crystal; system; method; remark; log₁₀ of the net reaction rate per surface site (s⁻¹) at 250 °C, side reactions ignored; log₁₀ of the net reaction rate per surface site (s⁻¹) at 400 °C, side reactions ignored; log₁₀ of the net reaction rate per surface site (s⁻¹) at 550 °C, side reactions ignored
amorphous HfO2 with 6.7×10¹⁴ OH/cm²; "reaction MoO2Cl2 → MoO2Cl* + Cl* at a full inhibitor layer of (dimethylamino)trimethylsilane (bound by SiMe3(NMe2) + H* → SiC3H9* + C2H7N; 2.5 per nm²), 1.19 nm² supercell, gas pressure 10 Pa"; transition-state theory on r2SCAN+rVV10; "not checked against measurements; in the adsorbed product the ligand only bridges to the surface; one patch of a glass that a learned potential made; the product can fall back, so it assumes a further step that takes 1 s; with estimated vibrations"; -8.8; -9.9; -10.6